NaLi2LaAs2 (space group P-3m1); HSE06; calculated band gap: 1.03 eV
Al₄PdCa (space group Cmcm); r2SCAN; field gradient Vzz (Ca): 2.21 ×10²¹ V/m²; field gradient's asymmetry (Ca): 0.01; quadrupole coupling size (Ca): 2.18 MHz; highest NQR line (Ca): 0.466 MHz; field gradient Vzz (Pd): 2.58 ×10²¹ V/m²; field gradient's asymmetry (Pd): 0.42
RuTa₃N (space group Cmcm); r2SCAN; states at the Fermi level per eV per atom of its element (Ta 5d): 0.62; states at the Fermi level per eV per atom of its element (Ru 4d): 0.57; states at the Fermi level per eV per atom of its element (N 2p): 0.071
Mn(SeO3)2 (space group P21/c); r²SCAN+U; Curie temperature: 22 K; mean field temperature: 29 K; Curie Weiss temperature: 29 K; magnon bandwidth: 10 meV; spin wave stiffness: 24 meV Å²; exchange stiffness: 0.23 pJ/m
AlCeLa₂Br₃ (space group P4/mmm); r²SCAN+rVV10; calculated band gap: 0.00 eV
Al₂YN₃ (space group Cmc2₁); r2SCAN; distance to the next valence band: 0.02 eV
LaBa₄Se₅ (space group I4/mmm); r²SCAN+rVV10; mean Bader charge (Ba): 1.39 e; mean Bader charge (La): 1.69 e; mean Bader charge (Se): -1.45 e
ULi₂K₂Se₄ (space group C2/m); r²SCAN+rVV10 shifted to the HSE06 gap; calculated onset above band gap: 0.43 eV; onset of direct absorption at 10 per μm: 3.18 eV; direct absorption at 589 nm: 0.00 per μm; efficiency of an ideal solar cell 0.5 μm thick by direct absorption: 7.5 %
AlTi₂Zr (space group P4/mmm); r2SCAN; formation energy: -0.26 eV/atom
Mg7Ag3 (space group C2/m); r2SCAN; resistivity times mean free path along worst axis: 15.5 ×10⁻¹⁶ Ω m²
GaPd₉Hf₂ (space group P4/mmm); r2SCAN; unscreened plasma energy of free electrons: 2.99 eV; least unscreened plasma energy over polarisations: 2.75 eV; sunlight absorbed by an opaque piece: 45 %; daylight through a 10 nm film: 11 %; width of hyperbolic range: 0.00 eV; mean interband ε2 from 800 to 2500 nm: 19
Ga₄InPd₃Sr₂ (space group P-4m2); r2SCAN; mean Bader charge (Sr): 1.40 e; mean Bader charge (Pd): -0.96 e; mean Bader charge (In): -0.03 e; mean Bader charge (Ga): 0.03 e
Sn₆AgSr₂ (space group Amm2); r2SCAN; electrons per atom (filled shells, Ag 4d): 9.8; band centre from the Fermi level (filled shells, Ag 4d): -5.57 eV; electrons per atom (filled shells, Sn 5s): 1.6; band centre from the Fermi level (filled shells, Sn 5s): -7.16 eV; electrons per atom (filled shells, Sn 5p): 2.9; band centre from the Fermi level (filled shells, Sn 5p): -2.46 eV
Pt₂PdSc (space group P4/mmm); r2SCAN; nearest neighbours (Pt–Pt): 2.81 Å; nearest neighbours (Sc–Pd): 2.81 Å
Mg₇Ca (space group Fm-3m); r2SCAN; states at the Fermi level: 0.55 per eV per atom
In₂Pt₄HfSc (space group P-6m2); r2SCAN; formation energy: -0.96 eV/atom